Computed values

r²SCAN+SOC run on Ca2Pd9Bi in P4/mmm, neutral V_Pd center (site 3 of 4), 24-atom cell, from the pure elements (remark: doubtful: it includes the strain energy of another functional's geometry) finished: energy of formation = 1.22 eV
PBEsol run on InAlS2 in C2/m finished: shortest nearest-neighbor distance = 2.244 angstrom
PBEsol run on Pb8S3SeTe4 in R-3m, neutral V_Te center (site 1 of 2), 32-atom cell finished: calculated energy of the lowest unoccupied state relative to the highest occupied state = 0.059 eV
LDA run on geikielite (MgTiO3) in R-3, (10-11) surface plane, 16.7 Å film (remark: doubtful: it includes the strain energy of another functional's geometry) finished: surface energy σ = 1.61 J m-2
MGGAC run on Mo2S2SeTe in R3m finished: calculated maximum gap around the Fermi energy = 0.487 eV, calculated energy of the lowest unoccupied state relative to the highest occupied state = 0.487 eV
HSE06 run on BaNiO3 in P63mc, Cr_Ni center, 1 in 6 (remark: doubtful) finished: calculated maximum gap around the Fermi energy = 2.708 eV
HISS run on Tl4Cr2F2I3Cl3 in C2 finished: magnetization M = 0.57 μB/atom
r²SCAN0 run on Ca2Ti3O8 in C2/m, Sc substituting for Ca, 1 in 8 (remark: doubtful) finished: total magnetization of the cell = 0.000 μ_B, largest on-site spin moment = 0.000 μ_B
HSE06 run on TiAg2Cu3Al4 in Cm, neutral V_Ag center (13-fold site), 30-atom cell finished: DOS near E_F (about ±0.4 eV) = 0.368 states/eV per atom
r²SCAN+SOC run on Cs2NbCl4I2 in I4/mmm finished: DOS near E_F (about ±0.2 eV) = 1.014 states/eV per atom
HSE12s run on Pt2PdB(100) surface in Cmcm, 6.7 Å film (remark: doubtful: it includes the strain energy of another functional's geometry) finished: surface energy σ = 1.43 J m-2
LDA run on LaNi2SnP(100) surface in P4/nmm, 10.6 Å film finished: vacuum work function = 4.04 eV